Calculated properties

VAgS$_{2}$ [P$\bar{6}$m2]; DFT (r2SCAN); calculated VBM–CBM gap 0.18 eV
CeLaH$_{2}$Cl$_{4}$ [P$\bar{6}$m2]; r²SCAN+rVV10; nearest-neighbour Ce–H distance 2.31 Å; nearest-neighbour La–H distance 2.31 Å; nearest-neighbour Ce–Cl distance 2.90 Å; nearest-neighbour La–Cl distance 2.92 Å
CrWHf [Imma]; DFT (r2SCAN); mean atoms-in-molecules (AIM) charge on Hf 1.40 e; mean atoms-in-molecules (AIM) charge on W -1.21 e; mean atoms-in-molecules (AIM) charge on Cr -0.20 e
Sn$_{3}$Rh [Cmce]; DFT (r2SCAN); PDOS(E$_{F}$) of rhodium 4d orbitals per eV per atom of Rh 0.30; PDOS(E$_{F}$) of tin 5s orbitals per eV per atom of Sn 0.059; PDOS(E$_{F}$) of tin 5p orbitals per eV per atom of Sn 0.21